Calculations on a NiPtW(1 1 0) slab (I4mm) (film 9.6 angstroms in thickness) with vdW-DF-C09 yield an electron work function of 4.7 eV.

Calculations on a neutral aluminum-on-copper antisite defect (site 1 of 2) in AlCu3S4 (I-42m) (40 atoms/cell) with HSE06 yield a DOS within ~0.4 eV of E_F of 0.463 states/eV per atom.

With BLYP, we obtain for Zr5NbC5 (C2/m) a DOS within ~0.4 eV of E_F of 0.350 states/eV per atom.

Calculations on a gallium substitutional on indium (next to 4 In and 8 Ti) in In3Ti5 (Cmmm) (1 of 12 replaced) with HSE06 yield a ΔE_sub of -0.3 eV.

Calculations on a neutral P vacancy (site 1 of 3) in In4NP3 (P3m1) (32-atom cell, from the pure elements) with r2SCAN+D4 yield a ΔE_f of 2.4 eV.

Calculations on a phosphorus substitutional on nitrogen (site 3 of 7) in Al3Ga3ScN7 (Cm) (1 of 21 replaced) with HSE06 yield a theoretical width of the largest electronic gap close to E_F of 3.441 eV and a theoretical ε(lowest unoccupied) − ε(highest occupied) of 3.441 eV.

Calculations on Al7Cu5Zr (C2) with rMS-RPBEl yield a DOS within ~0.4 eV of E_F of 0.256 states/eV per atom.

Calculations on a neutral Th vacancy in ThIr2Ge2 (P4/nmm) (40-atom cell, from the pure elements) with PBEsol yield a ΔE_f of 4.9 eV.

With HSE12s, we obtain for the neutral nitrogen interstitial in ordered Ba0.75Sr0.25Au (Im-3m) (32 atoms/cell) a DOS within ~0.4 eV of E_F of 0.589 states/eV per atom.

With r²SCAN, we obtain for Sc3TaPt12 (P4/mmm) a length of lattice vector a of 3.974 angstrom and a lattice parameter c of 15.92 angstrom.

Calculations on Al2BN3 (Amm2) with r2SCAN+rVV10 yield a ρ_calc of 2.688 g cm⁻³, a mean NN distance of 1.572 angstrom, a length of lattice vector a of 5.975 angstrom, a b of 8.767 angstrom, a lattice parameter c of 5.037 angstrom and an average bond length from B to its 3 closest atoms of 1.467 angstrom.

With HISS+SOC, we obtain for Sr3GeO (Imma) a theoretical width of the largest electronic gap close to E_F of 0.752 eV and a theoretical ε(lowest unoccupied) − ε(highest occupied) of 0.752 eV.

Calculations on Zn4Mg4S3O2SeTe2 (Pmm2) with WC yield a DOS within ~0.4 eV of E_F of 0.082 states/eV per atom.

With r²SCAN, we obtain for SnBa4Si3Ge4 (P1) a ρ_calc of 5.137 g cm⁻³, a mean NN distance of 2.783 angstrom, a length of lattice vector a of 5.430 angstrom, a b of 7.323 angstrom, a lattice parameter c of 8.477 angstrom and an average bond length from Si to its 3 closest atoms of 2.548 angstrom.

Calculations on Ni13Ti3 (P-6m2) with PBEsol yield an incompressibility of 217 GPa.

With r²SCAN, we obtain for the (110) surface of Hf3RuPd2 (P4/mmm) (6.8 Å film) a DOS within ~0.2 eV of E_F of 0.744 states/eV per atom.

Calculations on BaCu3O4 (Pm-3n) with PBEsol yield a DOS within ~0.4 eV of E_F of 0.662 states/eV per atom.

With r²SCAN, we obtain for an Al5ScN6(10-10) slab (P31m) (film 9.6 angstroms in thickness) a surface energy γ of 2.4 J/m2.

Calculations on an Al5Ni2Zr(1 0 0) slab (I4/mmm) (film 6.0 angstroms in thickness) with HSE06 (remark: doubtful: the k-mesh, or the interpolation on it, may be too coarse) yield an electron work function of 4.5 eV.

Calculations on Ni3PtCoFe3 (Pmm2) with PET-OMat-S (machine-learned potential) yield a cell volume per atom of 12 Å3/atom.

Calculations on a carbon substitutional on nitrogen in Ga6NP2As3 (Pm) (1 of 4 replaced) with r²SCAN yield a length of lattice vector a of 6.631 angstrom, a b of 3.812 angstrom, a lattice parameter c of 9.378 angstrom, a mean dopant-site bond length (CN = 4) of 2.059 angstrom and a relative change in volume per atom of 0.041 %.

Calculations on Ba2TiMnSe6 (P-3m1) with PBEsol (remark: not the ground state) yield an elastic modulus C44 of -0.94 GPa and a largest on-site spin moment of 2.685 Bohr magnetons.

Calculations on a neutral W vacancy (14-fold site) in HfTa5W6 (C2/m) (24-atom cell, from the pure elements) with mBEEF (remark: doubtful: it includes the strain energy of another functional's geometry) yield a ΔE_f of 2.9 eV.

Calculations on an ordered Cd0.5Hg0.5S(0 1 0) slab (Pmc21) (film 14.3 angstroms in thickness) with HSE06 yield an ionization energy of 6.4 eV.

Calculations on SnAg4 (I4/m) with LDA yield a theoretical bandgap of 0.0 eV.

Calculations on a neutral tin-on-nickel antisite defect in SnInNi3Se2 (R-3m) (relative to the pure elements, supercell of 28 atoms) with HSE06 (remark: doubtful: it includes the strain energy of another functional's geometry) yield a ΔE_f of 2.7 eV.

With r²SCAN, we obtain for a zinc substitutional on scandium in PdScY (P31m) (1 of 9 replaced) a length of lattice vector a of 7.057 angstrom, a lattice parameter c of 4.712 angstrom, a mean dopant-site bond length (CN = 12) of 3.115 angstrom and a relative change in volume per atom of -2.068 %.

With HSE12, we obtain for an YLaO3(10-11) slab (P6/mmm) (film 4.0 angstroms in thickness) a theoretical direct gap E_g,dir of 4.113 eV.

With AM05, we obtain for Cs4AuBr3 (Cmmm) a theoretical bandgap of 3.5 eV.

With PBEsol, we obtain for SnAg2Se2Te (Cmc21) an arithmetic mean of the Voigt and Reuss shear moduli of 12.66 GPa, a VRH Young's modulus of 34.96 GPa, an isotropic Poisson ratio (VRH) of 0.381, a longitudinal wave velocity of the polycrystalline aggregate of 3.314 km/s, an isotropic aggregate V_S of 1.455 km/s and a Debye temperature from elastic constants of 159.8 K.

Calculations on an ordered K1.5Na1.5Bi(11-20) slab (P3m1) (film 14.1 angstroms in thickness) with vdW-DF2 (remark: doubtful) yield an electron work function of 3.1 eV.

With r2SCAN+rVV10+SOC, we obtain for BiSn3Sc2 (I41/amd) a DOS within ~0.4 eV of E_F of 0.429 states/eV per atom.